{"formula": "cubic BaSnO₃", "sg": "Pm-3m, cubic", "xc": "LDA", "Δn (n_e − n_o)": 0.000}
{"formula": "cubic Al₃InSb₄", "sg": "P-43m, cubic", "xc": "PBEsol", "Δn (n_e − n_o)": 0.000}
{"formula": "cubic AlB₃P₄", "sg": "P-43m, cubic", "xc": "PBEsol", "Δn (n_e − n_o)": 0.000}
{"formula": "TiPtSi", "sg": "F-43m", "xc": "PBE", "Δn (n_e − n_o)": 0.000}
{"formula": "cubic AlGa₃N₄", "sg": "Pm-3m, cubic", "xc": "LDA", "Δn (n_e − n_o)": 0.000}
{"formula": "rock-salt GaN", "sg": "Fm-3m", "xc": "PBEsol", "Δn (n_e − n_o)": 0.000}
{"formula": "luzonite-type InGa₃P₄", "xc": "PBEsol", "Δn (n_e − n_o)": 0.000}
{"formula": "Cd4Se3S", "sg": "P-43m", "xc": "PBEsol", "Δn (n_e − n_o)": 0.000}
{"formula": "cubic Al₃BP₄", "sg": "P-43m, cubic", "xc": "LDA", "Δn (n_e − n_o)": 0.000}
{"formula": "cubic MgZnRh₄O₈", "sg": "F-43m, cubic", "xc": "PBE", "Δn (n_e − n_o)": 0.000}
{"formula": "zinc-blende ZnSe", "sg": "F-43m", "xc": "LDA", "Δn (n_e − n_o)": 0.000}